## Eu2FeH6 in Fm-3m, cubic
HSE results
calculated band-gap energy: 2.17 eV